{"formula": "gas-phase dissociative electron attachment e⁻ + Cu(OH)(dmap) → Cu(OH)⁻ + dmap", "case": "dmap: 1-dimethylamino-2-propoxo", "xc": "r²SCAN-D4//ωB97X-D3(BJ)", "remark": "not checked against measurements", "thermochemical threshold energy at 0 K [eV]": 2.22}
{"formula": "Sr3In4Pb", "sg": "Cmcm, orthorhombic", "case": "r2SCAN structure, axes a < b < c", "xc": "LAK", "mean Fermi velocity [×10⁵ m/s]": 5.26}
{"formula": "Ti3AlC(001)/m-HfO2(001)/Ti3AlC(001) stack", "case": "Al atom (bonded to 1 O at 1.83 Å and 8 Ti at 2.67 to 3.16 Å; bonded to the added O; 4.1 Å into the electrode from the electrode's outer plane) at interstitial O (4.1 Å into the electrode from the electrode's outer plane) in a stack", "xc": "PBEsol ΔSCF on r²SCAN geometries", "remark": "atoms' shifts narrowly missed their lab check; one small model of the interface; the stack's own moments are left out", "core-level Al 2p binding energy (from the Fermi level, calibrated to one measured line) [eV]": 72.80}
{"formula": "amorphous form of InGaZnO4", "case": "Ga atom (neighbours O at 1.79, 1.83, 1.83 and 1.89 Å; nearest metal Ga at 3.08 Å; 3.79 Å from the defect) at interstitial H (charge +1; as a hydroxyl; nearest metals Ga at 2.4 Å, Zn at 2.5 Å, In at 2.7 Å, Ga at 2.8 Å and In at 3.1 Å)", "xc": "r²SCAN", "remark": "such values missed their lab check; a learned potential made the glass; the sign means little, as η is near 1", "quadrupole coupling C_Q of ⁷¹Ga [MHz]": -20.8, "field-gradient asymmetry η": 0.93}
{"formula": "TiN(111), with a full layer of O in the places of the next N, and H on one O in three", "case": "reaction O-H* + RuO4 → O* and (RuO4·H)*, 0.93 nm² cell", "xc": "rev-vdW-DF2//r²SCAN+rVV10", "remark": "r2SCAN+rVV10 missed its lab check on barriers; includes a rearrangement of the surface", "activation barrier (from the adsorbed state) [eV]": 0.09}
{"formula": "O vacancy near the interface of a-SiO2 on ML MoS2", "case": "1.8 Å into the amorphous SiO2 from interface 1, at a site bonded to 2 Si, Fermi level at the VBM of monolayer MoS2, against O2 molecules", "xc": "r²SCAN+rVV10", "remark": "one site in one model; includes a wider rearrangement of the stack; not converged with the cell's size; not checked against measurements", "formation energy (charge +2) [eV]": 5.38}
{"formula": "methylated a-SiO2 (SiOCH model) with 2.8 Si-CH3 and 1.4 OH per nm²", "case": "reaction O-H* + AlMe3 → O-AlMe2* + CH4 (AlMe3 = trimethylaluminium), 1.45 nm² cell, gas at 10 Pa", "xc": "transition-state theory on ωB97M-V//r²SCAN+rVV10", "remark": "r2SCAN+rVV10 missed its lab check on sticking probabilities; one patch of a glass that a learned potential made; the slab may have a lower form", "log10 of the net rate per site in s⁻¹, ignoring competing reactions (150 °C)": 4.3, "log10 of the net rate per site in s⁻¹, ignoring competing reactions (250 °C)": 3.6, "log10 of the net rate per site in s⁻¹, ignoring competing reactions (350 °C)": 2.9, "log10 of the net rate per site in s⁻¹, ignoring competing reactions (450 °C)": 2.4}
{"formula": "H abstraction from adsorbed cyclo[CH2CH2CH2CH2CH2] giving adsorbed cyclo[CH2CH2CH2CH2CH] and adsorbed H on Al-terminated θ-CuAl2(001)", "xc": "harmonic transition-state theory on rev-vdW-DF2", "remark": "this method missed its lab check on barriers", "log10 of the forward rate constant in s⁻¹ (200 °C)": -0.4, "log10 of the forward rate constant in s⁻¹ (300 °C)": 1.7, "log10 of the forward rate constant in s⁻¹ (400 °C)": 3.2, "log10 of the backward rate constant in s⁻¹ (300 °C, per site at unit coverages)": 3.9, "log10 of the reaction probability per collision from the gas (300 °C)": -10.5}